Computed values

Compound, System, Functional, Remark, Result
"orthorhombic antipolar HfO2 (space group No. 61, Pbca) containing silicon on 6.25% of its cation sites", "clamped to the polar phase's (001) plane at -3% biaxial strain, in its own lowest orientation, one quasi-random Hf30Si2O64 cell", r²SCAN+rVV10, -, ECN of Si 4.7; average bond length lav of Si 1.760 Å; ECN of Hf 6.7; average bond length lav of Hf 2.125 Å; ECN of O 3.2; average bond length lav of O 2.082 Å
MoO2/Mo3Si(110) (Si-terminated), -, rev-vdW-DF2, -, nearest-neighbor distance from adsorbate Mo to surface Mo 2.52 Å; minimum adsorbate–surface Mo–Si distance 2.57 Å; minimum adsorbate–surface O–Si distance 1.74 Å; Mo–O bond length in the adsorbate 1.90 Å
H segregated to the coincidence interface between Mo(110) and Si-terminated 3C-SiC(111), "one solute atom per 0.84 nm², matched at 6:5 surface cells, rotated by 19.5°, SiC strained by 2.3% and 0.2%", RPBE, "the same calculation in r2SCAN missed its lab check; an idealized interface, with no sites tried inside the SiC", "change in Griffith work of interfacial separation per solute atom (Rice-Wang, negative if embrittling), solute on the molybdenum fracture surface -0.72 eV"
substitutional Ga at a lattice site 2.2 Å below the stepped Ir(211) surface, -, RPBE on rescaled rev-vdW-DF2 geometries, the same calculation in rev-vdW-DF2 missed its lab check on pure metals, "energy change on replacing one iridium atom with gallium drawn from gaseous GaH3 less 3/2 H2, the removed atom going to solid iridium -1.81 eV; segregation energy relative to the equivalent site 4.6 Å below the surface (negative if this site is favored) -0.48 eV"